DFT results

crystal  symmetry  method  remark  formation enthalpy [eV per atom]
Co2Cu7Sn3  P3m1  DFT-LDA  doubtful: it includes the strain energy of another functional's geometry  0.1